First-principles data

At the HSE06-D3(BJ)//r2SCAN+rVV10 level, the etch step (*O)3SiF + CF2(g) → (*O)2SiF-CF2-*O (CF2 inserting into the Si-O back bond) on a-SiO2 (4.1 OH/nm²) (at a site with one Si that starts bonded to F at 1.58, O at 1.60, O at 1.61 and O at 1.63 Å, whose 1.60 Å bond breaks, 1.45 nm² cell) (remark: one patch of a glass that a learned potential made; one site of one small amorphous model; the reference surface relaxed to a lower form; the surface is metastable, as it has a lower form) shows a calculated band gap of the thin slab before the reaction step, including surface states of 7.36 eV, a slab valence band maximum (VBM) including surface states, relative to vacuum, before reaction of -9.27 eV, a vacuum-referenced lowest unoccupied eigenvalue of the slab prior to the step of -1.91 eV, a calculated band gap of the thin slab at the transition state, including surface states of 5.80 eV and a calculated band gap of the thin slab with adsorbed products, including surface states of 7.33 eV.